Calculated properties

When Mg4Sn3S7 (#44) is calculated with GW (G0W0@r2SCAN), the calculated smallest direct gap is 1.126 eV. We ran HSE06+D3 on C4O2S4 (#14) and found that its calculated smallest direct gap is 3.579 eV and its hole mass (harmonic mean over directions) is 4.104 m_e. When Pb3SnSe4 (#12) (at 2 GPa) is calculated with DFT-HSE06, the calculated smallest direct gap is 0.328 eV. When tetragonal pentaerythritol (C5H12O4) (at 8 GPa) is calculated with HSE06+D3, the calculated smallest direct gap is 7.311 eV and the hole mass (harmonic mean over directions) is 1.779 m_e. We ran GW (G0W0@r2SCAN) on Pb6CdTe7 (#139) and found that its calculated smallest direct gap is 1.268 eV. We ran GW (G0W0@r2SCAN) on C2H12F6N6Ti (#12) (+2.4% biaxial strain in the (001) plane) and found that its calculated smallest direct gap is 7.350 eV. We ran DFT (LDA) on PbMg5Se4Te2 (#156) and found that its calculated smallest direct gap is 1.344 eV. When Mo2S2SeTe (P3m1) (-3% biaxial strain in the (0001) plane, other dimensions held) is calculated with GW (G0W0@PBE), the calculated smallest direct gap is 1.585 eV. We ran DFT-r2SCAN on AlBiTe (#62) and found that its calculated smallest direct gap is 1.110 eV. We ran HSEsol on C10H12P2O4 (#2) and found that its calculated smallest direct gap is 4.713 eV. When La3CuSnS7 (#173) is calculated with DFT-HSE06, the calculated smallest direct gap is 3.002 eV, the shear modulus (Hill average) is 28.24 GPa, the Young's modulus (Hill average) is 72.85 GPa, the elastic constant C11 is 108.2 GPa, the elastic constant C12 is 34.56 GPa and the elastic constant C13 is 46.73 GPa. We ran DFT-r2SCAN on NaBe4As3 (#166) and found that its calculated smallest direct gap is 1.992 eV. When wurtzite-stannite MgCu2SiSe4 (+1% uniaxial strain along [010], other dimensions held) is calculated with mBJ, the calculated smallest direct gap is 1.624 eV. We ran evGW@r2SCAN on RbCdCl2Br (P4/mmm) (on the lattice of CsCdCl2Br) and found that its calculated smallest direct gap is 4.999 eV. When krypton (#194) (at 0.5 GPa) is calculated with DD-RSH-CAM, the calculated smallest direct gap is 12.24 eV. Experiment gives Kr (solid, Fm-3m) at ambient pressure a band gap of 11.7 eV (20 K, optical absorption). When InAlO2 (#8) is calculated with DFT-r2SCAN (remark: doubtful: it relaxed to a cell whose proportions differ from the given one's by over 8%), the calculated smallest direct gap is 0.537 eV.